First-principles data

PET-OMAD-S (machine-learned potential) gives RuCuTi2 (P4/mmm) an atomic volume of 14 Å^3/atom.